Calculated properties

an O vacancy with added 2 H near the interface of orthorhombic Hf0.5Zr0.5O2(100) on amorphous SiO2, 1.8 Å into the orthorhombic Hf0.5Zr0.5O2 from interface 1
functional: HISS
remark: one site in one model; a metastable level in HSE06; the same calculation in HSE06 missed its lab check
E<sub>t</sub> − E<sub>V</sub> (+1/0, o-Hf<sub>0.5</sub>Zr<sub>0.5</sub>O<sub>2</sub>): 2.33 eV

missing oxygen atom near the interface of o-Hf<sub>0.5</sub>Zr<sub>0.5</sub>O<sub>2</sub>(100) on a-Al<sub>2</sub>O<sub>3</sub>, 3.4 Å from interface 1 in a-Al<sub>2</sub>O<sub>3</sub>, coordinated by 3 Al
functional: HISS
remark: one site in one model; the defect moves or rebonds away from this site; a lower structure may be missing; the same calculation in HSE06 missed its lab check
E<sub>t</sub> − E<sub>V</sub> (+2/0, o-Hf<sub>0.5</sub>Zr<sub>0.5</sub>O<sub>2</sub>): 5.44 eV